Calculated properties

| Formula | Symmetry | Method | N(E) within ~0.2 eV of E_F [states/eV per atom] | Average v_F [10⁵ m/s] |
|---|---|---|---|---|
| PtPdHgIn | Pmmm | WC | 0.450 | 6.584 |